First-principles data

## CuPt-ordered Ga2PAs, uniaxial strain ∥ [0001]: +1.5%
GFN1-xTB (tight binding) results
strain energy: 1.716 meV/atom
uniaxial stress σ (positive in tension): 1.579 GPa

## Ge5Si [I-4m2, tetragonal]
GFN1-xTB (tight binding) results
V/N: 23.9 A^3/atom

## HfZrO4 [Pc], at 12 GPa
rVV10 results
hole conductivity effective mass (directional harmonic mean): 1.453 m_0

## PbZrNSb [P3m1, trigonal]
DFT (PBE) results
computed VBM–CBM gap: 0.00 eV

## LaYS3 [P3m1, trigonal]
DFT (PBE) results
unit-cell parameter a: 4.521 angstrom
unit cell dimension c: 7.105 angstrom
theoretical density: 4.278 g cm⁻³
mean NN distance: 2.794 angstrom

## IrNi3Si4 [Pm, monoclinic]
GFN1-xTB (tight binding) results
remark: doubtful: it relaxed to a cell whose proportions differ from the given one's by over 8%
incompressibility: 111 GPa

## Mg4CGe [P4/mmm, tetragonal]
DFT (PBEsol) results
formation energy: 0.11 eV per atom

## InAlSb2 [P3m1, trigonal], keeping the GaAlSb2 lattice
DFT-LDA results
wavenumber of the lowest-lying optical phonon at the Brillouin zone centre (negative if imaginary): 21.78 cm-1